Compound	Space group	Case	Theory	Result
ordered Sr$_{2}$Cu$_{2}$Te$_{0.5}$S$_{0.5}$Se$_{2}$	P$\bar{1}$	-	DFT (r2SCAN)	computed min. direct gap 1.313 eV
C$_{10}$H$_{6}$Cl$_{2}$AuI$_{4}$N$_{2}$	P$\bar{1}$	-3% biaxial strain in the (001) plane	vdW-DF3-opt1	electronic density of states near the Fermi level (within about 0.4 eV) 0.112 states/eV per atom
Li3Ge	Fm-3m	-	SevenNet-l3i5 (machine-learned potential)	cell volume per atom 15 A^3/atom
TaPt2Cu	P4/mmm	-	DFT (r2SCAN)	enthalpy of formation -0.5 eV per atom
HfVSn$_{2}$S$_{8}$	P3m1	-	rev-vdW-DF2	enthalpy of formation -0.9 eV per atom
AgZnBi	C2/m	+1.2% biaxial strain in the (010) plane	hybrid DFT (HSE06)	computed bandgap energy 0.0 eV
Al6N3P2As	Pmm2	at 4 GPa	DFT (r2SCAN)	cell volume per atom 12 A^3/atom
La$_{4}$PdO$_{7}$	C2/m	+1% uniaxial strain along [001], other dimensions held	hybrid DFT (HSE06)	computed min. direct gap 2.581 eV; energy relative to the unstrained structure 0.686 meV per atom; uniaxial stress σ (positive in tension) 1.735 GPa